Calculated properties

Si–Ge oxidation by H2O2(aq) in SiGe modeled as the SiF3-Ge(SiH3)3 cluster, 1 M etchant, +3 explicit H2O, multi-step oxidation | r²SCAN-D4/SMD//B3LYP-D4 (remark: this method missed its lab check) | Gibbs free energy of the reactant complex relative to the separated reactants at 25 °C: 28.1 kJ/mol | G(TS1) − G(separated reactants) for Si–O bond formation with H transfer at 25 °C: 18.9 kJ/mol | Gibbs free energy of the intermediate (adduct) relative to the separated reactants at 25 °C: 12.9 kJ/mol | relative Gibbs energy of TS2 at 25 °C (forming Ge–O, breaking Si–Ge and O–O, transferring H, separated reactants = 0): 9.2 kJ/mol | relative free energy of the product complex (PC) at 25 °C, with the sum of the isolated reactants set to zero: -430.2 kJ/mol
the aqueous oxidation of the Si-H bond of Si(CH3)3-H (a cluster model of hydrogen-rich SiC or SiCO) by H2O2, 3 further explicit waters, etchant at 1 mol/L, one-step oxidation | ωB97M-V/SMD//B3LYP-D4 (remark: this method missed its lab check) | Gibbs free energy of the reactant complex relative to the separated reactants at 25 °C: 27.6 kJ/mol | relative free energy of the product complex (PC) at 25 °C, with the sum of the isolated reactants set to zero: -419.5 kJ/mol
breaking of the silicon-silicon bond in SiH2(SiH3)-SiH3 (a molecular model of silicon) by HF under aqueous conditions, reactants plus 4 explicit H2O, etchant conc. 1 M, direct non-adduct route | DLPNO-CCSD(T)/CBS//B3LYP-D4 plus ωB97M-V/SMD solvation (remark: this method missed its lab check) | Gibbs free energy of the reactant complex relative to the separated reactants at 25 °C: 33.7 kJ/mol | Gibbs free energy of the transition state (Si–F formation, Si–Si cleavage and 3 H transfers) relative to the separated reactants at 25 °C: 122.0 kJ/mol | relative free energy of the product complex (PC) at 25 °C, with the sum of the isolated reactants set to zero: -38.5 kJ/mol
hydrolytic W–N bond cleavage with H3O⁺ in acidic aqueous solution (oxidised tungsten nitride surface modelled as a WO2(OH)-NHWO2OH cluster), 3 additional explicit water molecules, 1 M etchant, hydrolysis | ωB97M-V/SMD//B3LYP-D4 (remark: this method missed its lab check; includes the metal's uptake of water; the metal may hold too few waters; forms with a further bridge, which can be much lower, were left out) | Gibbs free energy of the reactant complex relative to the separated reactants at 25 °C: -48.7 kJ/mol | activation free energy ΔG‡ for breaking the W-N bond at 25 °C (referenced to infinitely separated reactants): -5.6 kJ/mol | relative free energy of the product complex (PC) at 25 °C, with the sum of the isolated reactants set to zero: -91.7 kJ/mol
reaction of F⁻ with Si(OH)3-CF3 in water that breaks the Si-C bond (cluster model of an as-made or post-plasma low-k film), extra explicit waters: 3, etchant: 1 M, mechanism: associative | ωB97M-V/C-PCM//B3LYP-D4 (remark: this method missed its lab check) | Gibbs free energy of the reactant complex relative to the separated reactants at 25 °C: -5.6 kJ/mol | G_rel of the 1st TS (forming Si–F bond, 25 °C, zero at separated reactants): 6.6 kJ/mol | Gibbs free energy of the intermediate (adduct) relative to the separated reactants at 25 °C: -27.8 kJ/mol | Gibbs energy at 25 °C of the second transition state, where the Si–C bond is cleaved and hydrogen is transferred, referenced to infinitely separated reactants: 33.6 kJ/mol | relative free energy of the product complex (PC) at 25 °C, with the sum of the isolated reactants set to zero: -87.9 kJ/mol
the aqueous oxidation of the Ge-H bond of Ge(SiH3)(OH)2-H (a cluster model of SiGe) by H2O2, 3 further explicit waters, etchant at 1 mol/L, multistep oxidation | r²SCAN-D4/SMD//B3LYP-D4 (remark: this method missed its lab check) | Gibbs free energy of the reactant complex relative to the separated reactants at 25 °C: 10.8 kJ/mol | Gibbs free energy of the intermediate (adduct) relative to the separated reactants at 25 °C: 65.0 kJ/mol | Gibbs free energy of TS2 (H–O bond formation, Ge–H and O–O bond cleavage) relative to the separated reactants at 25 °C: 102.8 kJ/mol | relative free energy of the product complex (PC) at 25 °C, with the sum of the isolated reactants set to zero: -369.1 kJ/mol
aqueous-phase hydrolysis of the Ti-O linkage by water in the Ti(OH)3-OTi(OH)3 cluster representing TiO2, extra explicit H2O: 6, medium: pure water, reaction: hydrolysis | LC-ωPBE-D3(BJ)/SMD//B3LYP-D4 (remark: this method missed its lab check; includes the metal's uptake of water; the metal may hold too few waters; forms with a further bridge, which can be much lower, were left out) | Gibbs free energy of the reactant complex relative to the separated reactants at 25 °C: -4.1 kJ/mol | activation free energy ΔG‡ for breaking the Ti-O bond at 25 °C (referenced to infinitely separated reactants): 23.6 kJ/mol | relative free energy of the product complex (PC) at 25 °C, with the sum of the isolated reactants set to zero: 22.3 kJ/mol
Si nitride Si-N scission by H3PO4 (SiF3-NHSiH3 cluster, aqueous phase), no added explicit waters, c(etchant) = 1 mol dm⁻³, via an associative pathway | ωB97M-V/C-PCM//B3LYP-D4 (remark: this method missed its lab check) | Gibbs free energy of the reactant complex relative to the separated reactants at 25 °C: 24.6 kJ/mol | ΔG of the first intermediate (adduct) vs. separated reactants at 25 °C: 19.2 kJ/mol | relative Gibbs energy of TS2 (hydrogen transfer, 25 °C, separated reactants as zero): 29.2 kJ/mol | second-intermediate free energy referenced to the free reactants (adduct, 25 °C): -10.9 kJ/mol | Gibbs free energy of TS3 (Si-N bond cleavage and H transfer) relative to the separated reactants at 25 °C: 25.5 kJ/mol | relative free energy of the product complex (PC) at 25 °C, with the sum of the isolated reactants set to zero: -17.8 kJ/mol
Ge(GeH3)(SiH3)2-H + HO2⁻ reaction (Ge-H oxidation in water, cluster model of SiGe), 3 extra explicit waters, c(etchant) = 1 mol/L, oxidation in one step | r²SCAN-D4/SMD//B3LYP-D4 (remark: this method missed its lab check) | Gibbs free energy of the reactant complex relative to the separated reactants at 25 °C: 17.7 kJ/mol | free-energy barrier from the separated reactants for formation of the Ge–O and H–O bonds with cleavage of the Ge–H and O–O bonds at 25 °C: 74.3 kJ/mol | relative free energy of the product complex (PC) at 25 °C, with the sum of the isolated reactants set to zero: -331.7 kJ/mol
aqueous Si-N scission with F⁻ as the etching species (Si(OH)3-N(CH3)SiH3 cluster for SiCN), extra explicit waters: 3, etchant: 1 M, mechanism: associative | r²SCAN-D4/SMD//B3LYP-D4 (remark: this method missed its lab check) | Gibbs free energy of the reactant complex relative to the separated reactants at 25 °C: 5.9 kJ/mol | G_rel of the 1st TS (forming Si–F bond, 25 °C, zero at separated reactants): 44.5 kJ/mol | ΔG of the first intermediate (adduct) vs. separated reactants at 25 °C: 29.7 kJ/mol | relative Gibbs energy of TS2 (hydrogen transfer, 25 °C, separated reactants as zero): 48.4 kJ/mol | second-intermediate free energy referenced to the free reactants (adduct, 25 °C): 38.8 kJ/mol | relative Gibbs energy of the third transition state (hydrogen transfer, 25 °C, separated reactants = 0): 40.2 kJ/mol
the aqueous cleavage of the Si-H bond of Si-H on the dimer of a nine-atom cage cut from Si(100) and capped with H (a cluster model of silicon) by water (helped by NH3), 3 further explicit waters, etchant at 1 mol/L, associative path | PBE0-D3(BJ)/SMD//B3LYP-D4 (remark: this method missed its lab check) | Gibbs free energy of the reactant complex relative to the separated reactants at 25 °C: 29.0 kJ/mol | G(TS1) − G(separated reactants) for Si–O bond formation with H transfer at 25 °C: 73.0 kJ/mol | Gibbs free energy of the intermediate (adduct) relative to the separated reactants at 25 °C: 61.6 kJ/mol | free energy of the second transition state (Si–H bond breaking with 2 hydrogen transfers) with respect to the isolated reactants at 25 °C: 97.1 kJ/mol | relative free energy of the product complex (PC) at 25 °C, with the sum of the isolated reactants set to zero: -23.2 kJ/mol
the aqueous oxidation of the Si-Si bond of SiF3-SiH3 (a cluster model of silicon) by H2O2 with HF, 3 further explicit waters, etchant at 1 mol/L, its parts already together, multistep oxidation | PBE0-D3(BJ)/SMD//B3LYP-D4 (remark: this method missed its lab check) | Gibbs free energy of the reactant complex relative to the separated reactants at 25 °C: 31.9 kJ/mol | Gibbs energy change at 25 °C on going from the separated reactants to transition state 1 (Si-O formation accompanied by 2 H transfers): 33.4 kJ/mol | Gibbs free energy of the intermediate (adduct) relative to the separated reactants at 25 °C: 29.1 kJ/mol | Gibbs energy of the second transition state relative to the separated reactants (2 Si-O bonds form, Si-Si breaks, O-O breaks and H transfer, 25 °C): 50.1 kJ/mol | relative free energy of the product complex (PC) at 25 °C, with the sum of the isolated reactants set to zero: -526.1 kJ/mol
Si-Si oxidation in SiH(SiH3)(OH)-SiH3 (Si cluster model) by aqueous H2O2 + HCl, +3 explicit H2O, [preassociated etchant] = 1 M, stepwise oxidation | ωB97M-V/C-PCM//B3LYP-D4 (remark: this method missed its lab check) | Gibbs free energy of the reactant complex relative to the separated reactants at 25 °C: 13.3 kJ/mol | Gibbs energy change at 25 °C on going from the separated reactants to transition state 1 (Si-O formation accompanied by 2 H transfers): 40.4 kJ/mol | Gibbs free energy of the intermediate (adduct) relative to the separated reactants at 25 °C: 33.4 kJ/mol | Gibbs energy of the second transition state relative to the separated reactants (2 Si-O bonds form, Si-Si breaks, O-O breaks and H transfer, 25 °C): 96.0 kJ/mol | relative free energy of the product complex (PC) at 25 °C, with the sum of the isolated reactants set to zero: -525.5 kJ/mol
the aqueous oxidation of the Si-Si bond of SiF-Si at a corner of a ten-atom cage cut from silicon and capped with H, as on a (111) face (a cluster model of silicon) by peracetic acid with HF, 3 further explicit waters, etchant at 1 mol/L, its parts already together, multistep oxidation | ωB97M-V/SMD//B3LYP-D4 (remark: this method missed its lab check) | Gibbs free energy of the reactant complex relative to the separated reactants at 25 °C: 23.9 kJ/mol | Gibbs energy change at 25 °C on going from the separated reactants to transition state 1 (Si-O formation accompanied by 3 H transfers): 72.1 kJ/mol | Gibbs free energy of the intermediate (adduct) relative to the separated reactants at 25 °C: 65.7 kJ/mol | ΔG(isolated reactants → TS2) at 25 °C (Si-O formation, Si-Si and O-O cleavage and 2 H transfers in TS2): 85.7 kJ/mol | relative free energy of the product complex (PC) at 25 °C, with the sum of the isolated reactants set to zero: -482.2 kJ/mol
Si–N bond scission by H3PO4 in water for the SiH3–NHSiH3 cluster model of H-rich SiN_x or polysilazane, extra explicit waters: 3, etchant: 1 M, mechanism: associative | PBE0-D3(BJ)/SMD//B3LYP-D4 (remark: this method missed its lab check) | Gibbs free energy of the reactant complex relative to the separated reactants at 25 °C: 25.0 kJ/mol | Gibbs free energy of the intermediate (adduct) relative to the separated reactants at 25 °C: -1.9 kJ/mol | ΔG‡(TS2) with respect to the separated reactants for Si–N bond scission at 25 °C: 12.8 kJ/mol | relative free energy of the product complex (PC) at 25 °C, with the sum of the isolated reactants set to zero: -30.9 kJ/mol
H3PO4-promoted hydrolysis by water of the Si-O bond of a SiH(CH3)2-OSiH3 model cluster (silylated oxide or low-k film), aqueous, extra explicit waters: 3, etchant: 1 M, mechanism: associative | LC-ωPBE-D3(BJ)/SMD//B3LYP-D4 (remark: this method missed its lab check) | Gibbs free energy of the reactant complex relative to the separated reactants at 25 °C: 20.7 kJ/mol | Gibbs energy change at 25 °C on going from the separated reactants to transition state 1 (Si-O formation accompanied by 2 H transfers): 91.5 kJ/mol | Gibbs free energy of the intermediate (adduct) relative to the separated reactants at 25 °C: 90.5 kJ/mol | relative free energy of the product complex (PC) at 25 °C, with the sum of the isolated reactants set to zero: 33.5 kJ/mol